Calculated properties

| Formula | Space group | Method | Result |
|---|---|---|---|
| Bi3Se4 | R-3m | optB88-vdW | magnetic moment per atom 0.00 Bohr magnetons per atom |
| AgZn2GaSe4 | Cm | r2SCAN+rVV10 | density 5.51 g/cm³; formation energy ΔE_cp relative to the most competing phases 50 meV atom⁻¹; E_coh 3.17 eV per atom |
| Ca3ZnO | Cmcm | r2SCAN meta-GGA | magnetic moment per atom 0.00 Bohr magnetons per atom |
| CdAlBiTe | R3m | AMSET without the carriers' screening of phonons (r2SCAN's bands fitted to HSE06's, with spin-orbit coupling) | electron mobility at 600 K (AMSET) 3404 cm²/Vs; S (AMSET, n_e = 10¹⁹ cm⁻³, T = 600 K) -64 uV/K; AMSET electron mobility along the second-best axis at 600 K 4306 cm²/Vs; inverse electron lifetime due to polar phonons in the impurity-free crystal at 600 K 12.6 per ps; ratio of POP to total scattering rate for electrons in the pristine crystal at T = 600 K 92 %; n-type electrical conductivity from AMSET at a carrier density of 10¹⁹ cm⁻³ and T = 600 K 1180 S/cm |